{"compound": "gas-phase ion-pair formation e⁻ + Hf(SiCl3)(NMe2)3 → Hf(SiCl3)(NMe2)2⁺ (rearranged) + NMe2⁻ + e⁻", "method": "B2GP-PLYP-D3(BJ)//ωB97X-D3(BJ)", "remark": "not checked against measurements", "thermochemical threshold energy at 0 K [eV]": 9.00}
{"compound": "gas-phase ion-pair formation e⁻ + MgH(NEt2) → Mg(NEt2)⁺ (rearranged) + H⁻ + e⁻", "method": "PBE0-D3(BJ)//ωB97X-D3(BJ)", "remark": "not checked against measurements", "thermochemical threshold energy at 0 K [eV]": 8.88}
{"compound": "gas-phase dissociative electron attachment e⁻ + ScCl2(NEt2) → ScCl2 + NEt2⁻", "method": "ωB97M-V//ωB97X-D3(BJ)", "remark": "not checked against measurements; unsure, as CCSD(T) disagrees", "thermochemical threshold energy at 0 K [eV]": 3.15}
{"compound": "gas-phase dissociative electron attachment e⁻ + Sc(tBu)Cl2 → Sc(tBu)Cl⁻ (rearranged) + Cl", "method": "ωB97M-V//ωB97X-D3(BJ)", "remark": "not checked against measurements", "thermochemical threshold energy at 0 K [eV]": 4.45}
{"compound": "gas-phase ion-pair formation e⁻ + HfCl(NMe2)2 → HfCl(NMe2)⁻ + NMe2⁺ (rearranged) + e⁻", "method": "B2GP-PLYP-D3(BJ)//ωB97X-D3(BJ)", "remark": "not checked against measurements", "thermochemical threshold energy at 0 K [eV]": 9.11}
{"compound": "gas-phase dissociative ionization e⁻ + AsH(OiPr)2 → AsH(OiPr) + OiPr⁺ (rearranged) + 2 e⁻", "method": "PBE0-D3(BJ)//ωB97X-D3(BJ)", "remark": "not checked against measurements", "thermochemical threshold energy at 0 K [eV]": 8.65}
{"compound": "gas-phase dissociative electron attachment e⁻ + SeMePh → SePh + CH3⁻", "method": "B2GP-PLYP-D3(BJ)//ωB97X-D3(BJ)", "remark": "not checked against measurements", "thermochemical threshold energy at 0 K [eV]": 2.53}
{"compound": "electron-impact dissociative ionization of gaseous Pd(OH)(Me-amd) to Pd(OH)⁺ and neutral Me-amd, with 2 electrons leaving", "system": "Me-amd: N,N'-dimethylacetamidinato", "method": "B2GP-PLYP-D3(BJ)//ωB97X-D3(BJ)", "remark": "not checked against measurements", "thermochemical threshold energy at 0 K [eV]": 12.20}
{"compound": "the gas-phase dissociative ionization e⁻ + La(SMe)3 → La(SMe)2 + SMe⁺ (rearranged) + 2 e⁻", "method": "PBE0-D3(BJ)//ωB97X-D3(BJ)", "remark": "not checked against measurements", "thermochemical threshold energy at 0 K [eV]": 11.80}
{"compound": "gas-phase dissociative electron attachment e⁻ + As(NHMe)3 → As(NHMe)2⁻ + NHMe", "method": "ωB97M-V//ωB97X-D3(BJ)", "remark": "not checked against measurements", "thermochemical threshold energy at 0 K [eV]": 1.93}
{"compound": "gas-phase dissociative ionization e⁻ + Cu(nacnac)(SMe2) → Cu(SMe2)⁺ + nacnac + 2 e⁻", "system": "nacnac: N,N'-dimethyl-2,4-pentanediiminato", "method": "B2GP-PLYP-D3(BJ)//ωB97X-D3(BJ)", "remark": "not checked against measurements; spin-contaminated", "thermochemical threshold energy at 0 K [eV]": 9.94}
{"compound": "gas-phase dissociative electron attachment e⁻ + MgCpPh → MgPh⁻ + Cp", "method": "PBE0-D3(BJ)//ωB97X-D3(BJ)", "remark": "not checked against measurements", "thermochemical threshold energy at 0 K [eV]": 2.38}
{"compound": "gas-phase dissociative electron attachment e⁻ + SiF3(iPr-amd) → SiF3⁻ + iPr-amd", "system": "iPr-amd: N,N'-diisopropylacetamidinato", "method": "B2GP-PLYP-D3(BJ)//ωB97X-D3(BJ)", "remark": "not checked against measurements", "thermochemical threshold energy at 0 K [eV]": 2.53}
{"compound": "the gas-phase dissociative ionization e⁻ + P(SiMe3)Cl2 → P(SiMe3)Cl + Cl⁺ + 2 e⁻", "method": "ωB97M-V//ωB97X-D3(BJ)", "remark": "not checked against measurements", "thermochemical threshold energy at 0 K [eV]": 16.44}
{"compound": "gas-phase dissociative electron attachment e⁻ + LaCp2H → LaCpH⁻ + Cp", "method": "ωB97M-V//ωB97X-D3(BJ)", "remark": "not checked against measurements", "thermochemical threshold energy at 0 K [eV]": 3.91}
{"compound": "gas-phase ion-pair formation e⁻ + ScH(NEtMe)2 → Sc(NEtMe)2⁺ (rearranged) + H⁻ + e⁻", "method": "ωB97M-V//ωB97X-D3(BJ)", "remark": "not checked against measurements", "thermochemical threshold energy at 0 K [eV]": 7.28}
{"compound": "gas-phase dissociative ionization e⁻ + MnCp(CO)(CNMe) → Mn(CO)(CNMe)⁺ + Cp + 2 e⁻", "system": "CNMe: methyl isocyanide", "method": "r2SCAN-D4//ωB97X-D3(BJ)", "remark": "not checked against measurements; a ground state's spin is unsure", "thermochemical threshold energy at 0 K [eV]": 9.43}
{"compound": "gas-phase dissociative electron attachment e⁻ + CrCp(OH) → CrCp + OH⁻", "method": "PBE0-D3(BJ)//ωB97X-D3(BJ)", "remark": "not checked against measurements", "thermochemical threshold energy at 0 K [eV]": 2.80}
{"compound": "gas-phase dissociative ionization e⁻ + Si(tBu)F3 → Si(tBu)F2⁺ + F + 2 e⁻", "method": "CCSD(T)//ωB97X-D3(BJ)", "remark": "not checked against measurements", "thermochemical threshold energy at 0 K [eV]": 14.37}
{"compound": "gas-phase dissociative ionization e⁻ + W(CO)4(NMe3) → W(CO)3(NMe3) + CO⁺ + 2 e⁻", "method": "B2GP-PLYP-D3(BJ)//ωB97X-D3(BJ)", "remark": "not checked against measurements", "thermochemical threshold energy at 0 K [eV]": 15.91}
{"compound": "AsCl(NiPr₂) + Cl⁻ channel of DEA to gaseous AsCl₂(NiPr₂)", "method": "ωB97M-V//ωB97X-D3(BJ)", "remark": "not checked against measurements", "thermochemical threshold energy at 0 K [eV]": -0.24}
{"compound": "the gas-phase dissociative electron attachment e⁻ + MgCl(NEtMe) → Mg(NEtMe)⁻ + Cl", "method": "r2SCAN-D4//ωB97X-D3(BJ)", "remark": "not checked against measurements", "thermochemical threshold energy at 0 K [eV]": 3.82}
{"compound": "gas-phase dissociative electron attachment e⁻ + Sc(NH2)(OiPr)2 → Sc(OiPr)2 + NH2⁻", "method": "PBE0-D3(BJ)//ωB97X-D3(BJ)", "remark": "not checked against measurements", "thermochemical threshold energy at 0 K [eV]": 3.55}
{"compound": "WCl₂Br₂ + Cl⁻ channel of DEA to gaseous WCl₃Br₂", "method": "CCSD(T)//ωB97X-D3(BJ)", "remark": "not checked against measurements; some of this molecule's thresholds have a large triples correction", "thermochemical threshold energy at 0 K [eV]": -0.84}